KAsO2NH (R-3) by DFT-r2SCAN -> density 3.09 g/cm³, energy above competing phases 118 meV/atom, cohesive energy 3.83 eV/atom
Ba8Sr2AgAu3O16 (P-4m2) by DFT-r2SCAN -> density 7.24 g/cm³, energy above competing phases 42 meV/atom, cohesive energy 4.68 eV/atom
Hf3Ni3Sb4 (I-43d) by DFT-PBEsol -> density 10.99 g/cm³, energy above competing phases -9 meV/atom
CS2 (Cmce) by r²SCAN+rVV10 -> density 1.67 g/cm³, energy above competing phases 309 meV/atom, cohesive energy 4.31 eV/atom; vs experiment: density 1.554 g/cm³
Cs16Ag8Sc7GaBr48 (Fm-3m) by HSEsol -> density 4.66 g/cm³, energy above competing phases 11 meV/atom
Na3TlAg2O6 (C2/m) by r²SCAN+rVV10 -> density 6.32 g/cm³, energy above competing phases 53 meV/atom, cohesive energy 3.37 eV/atom
two-layer pseudowollastonite (monocalcium silicate) by DFT-r2SCAN -> density 2.92 g/cm³, energy above competing phases 17 meV/atom, cohesive energy 6.31 eV/atom; vs experiment: density 2.91 g/cm³ (pseudowollastonite)
NbMn2Pd9 (P4/mmm) by DFT-r2SCAN -> density 10.67 g/cm³, energy above competing phases 37 meV/atom, cohesive energy 4.53 eV/atom, states at Fermi level 0.45 per eV per atom
titanium(III) nitride by DFT-r2SCAN -> density 5.42 g/cm³, energy above competing phases -67 meV/atom, cohesive energy 6.68 eV/atom, states at Fermi level 0.41 per eV per atom; vs experiment: density 5.43 g/cm³ (face-centred cubic), cohesive energy 305 kcal/mol
KPbVO4 (Pnma) by DFT-r2SCAN -> density 5.32 g/cm³, energy above competing phases -16 meV/atom, cohesive energy 5.05 eV/atom
Nb6InAl (Pm-3) by DFT-r2SCAN -> density 8.04 g/cm³, energy above competing phases 36 meV/atom, cohesive energy 5.71 eV/atom, states at Fermi level 1.37 per eV per atom
C2N2S (Cmce) by r²SCAN+rVV10 -> density 1.46 g/cm³, energy above competing phases 674 meV/atom, cohesive energy 4.96 eV/atom